First-principles data

formula  symmetry  case  theory  remark  result
double perovskite Ca2CoWO6  -  neutral V_Co center, 40 atoms/cell  PBE0-1/3  -  total spin magnetic moment of the cell 11 μ_B
CuCrGeS4  C2/m, #12  neutral Ge_S center (next to 1 Cr, 1 Cu and 2 Ge), 28 atoms/cell  DFT (LDA)  doubtful: the moment doesn't fit the electron count, so bands are partly filled on this k-mesh  total spin magnetic moment of the cell 1.256 μ_B; largest local spin magnetic moment μ_spin 2.898 μ_B
zircon-type lanthanum vanadate  -  Na_V center, sublattice concentration 1/6  r²SCAN+rVV10  -  total spin magnetic moment of the cell 2 μ_B; largest local spin magnetic moment μ_spin 0.618 μ_B
strontium bismuth oxide SrBi2O4  C2/m, #12  As_O center (site 3 of 4), sublattice concentration 1/16  r²SCAN+D3(BJ)  -  total spin magnetic moment of the cell 1 μ_B; largest local spin magnetic moment μ_spin 0.459 μ_B
MgTa2O6  P42/mnm  Mo substituting for Mg, 1 in 4  EV93  -  total spin magnetic moment of the cell 2.002 μ_B
intermetallic UAgCu4  F-43m, #216  Ta_U center, sublattice concentration 1/4  DFT-HSE06  not the ground state  total spin magnetic moment of the cell 6.614 μ_B; largest local spin magnetic moment μ_spin 1.987 μ_B
sodium lithium tin bromide NaLiSn2Br6  R3, #146  Sb_Sn center (site 1 of 2), sublattice concentration 1/6  DFT (LDA)  -  total spin magnetic moment of the cell 1 μ_B; largest local spin magnetic moment μ_spin 0.280 μ_B
Cd2ZnS2Se  Cm, #8  Au_Zn center, sublattice concentration 1/5  DFT-PBEsol  doubtful: it relaxed to a cell whose proportions differ from the given one's by over 8%  total spin magnetic moment of the cell 0.250 μ_B; largest local spin magnetic moment μ_spin 0.065 μ_B
In5GaP4As2  P3m1  neutral As interstitial, 36-atom cell  DFT-r2SCAN  doubtful  total spin magnetic moment of the cell 0.333 μ_B; largest local spin magnetic moment μ_spin 0.057 μ_B
D03 Fe3Ga  Fm-3m, #225  Hg_Ga center, with 12.5% mercury  v2-sregTM  -  total spin magnetic moment of the cell 51.52 μ_B; largest local spin magnetic moment μ_spin 2.381 μ_B
tungsten dinitride (WN2)  Fd-3m, #227  vanadium dopant on a W site, with 12.5% vanadium  DFT-HSE06  doubtful  total spin magnetic moment of the cell 1 μ_B
indium gallium aluminum nitride In4GaAlN6  R3, #146  Pb_In center (site 2 of 2), sublattice concentration 1/8  DFT-r2SCAN  -  total spin magnetic moment of the cell 0.908 μ_B; largest local spin magnetic moment μ_spin 0.200 μ_B
In6Te2Se3S  P3m1, #156  Sn_In center (site 6 of 6), sublattice concentration 1/18  N12  doubtful  total spin magnetic moment of the cell 0.173 μ_B; largest local spin magnetic moment μ_spin 0.022 μ_B
SnSb2Te4  R-3m  Mo substituting for Sb, 1 in 8  r²SCAN+rVV10  -  total spin magnetic moment of the cell 3 μ_B; largest local spin magnetic moment μ_spin 2.369 μ_B
titanium vanadium oxide Ti2VO6  P42/mnm, #136  neutral v_Ti center, 36 atoms/cell  DFT-PBEsol  -  total spin magnetic moment of the cell 0.000 μ_B; largest local spin magnetic moment μ_spin 0.000 μ_B
magnesium oxide (MgO)  Fm-3m, #225  Ti_Mg center, sublattice concentration 1/27  r²SCAN+D3(BJ)-ATM  -  total spin magnetic moment of the cell 2 μ_B; largest local spin magnetic moment μ_spin 1.425 μ_B
beryllium diphosphide (BeP2)  C2/c, #15  Mg_P center (site 2 of 5), sublattice concentration 1/32  mBEEF  -  total spin magnetic moment of the cell 0.999 μ_B; largest local spin magnetic moment μ_spin 0.070 μ_B
SiSSe  Cmmm, #65  Sb_Si center, sublattice concentration 1/8  optPBE-vdW  doubtful  total spin magnetic moment of the cell 0.168 μ_B; largest local spin magnetic moment μ_spin 0.030 μ_B
LaFe2  Fd-3m  neutral La vacancy, 24-atom cell  DFT-r2SCAN  doubtful  total spin magnetic moment of the cell 33.85 μ_B
Rb2VF2Cl4  C2/m, #12  O_Cl center (site 1 of 2), sublattice concentration 1/16  DFT-r2SCAN  -  total spin magnetic moment of the cell 3 μ_B; largest local spin magnetic moment μ_spin 0.799 μ_B
Li6FeCl8 Suzuki phase  -  Br_Cl center (6-fold site), with 6.25% bromine  DFT-HSE06  -  total spin magnetic moment of the cell 8 μ_B; largest local spin magnetic moment μ_spin 3.650 μ_B
iridium aluminum fluoride IrAlF6  R-3, #148  neutral V_F center, 32 atoms/cell  DFT-PBEsol  -  total spin magnetic moment of the cell 1 μ_B; largest local spin magnetic moment μ_spin 0.506 μ_B
calcium titanium oxide Ca2TiO4  Fddd, #70  neutral Ti_Ca center, 28 atoms/cell  SCAN+rVV10  -  total spin magnetic moment of the cell 2 μ_B; largest local spin magnetic moment μ_spin 1.507 μ_B
indium gallium aluminum phosphide In3GaAl4P8  P3m1, #156  Ge_Al center (site 2 of 4), sublattice concentration 1/12  DFT-r2SCAN  doubtful  total spin magnetic moment of the cell 0.250 μ_B; largest local spin magnetic moment μ_spin 0.038 μ_B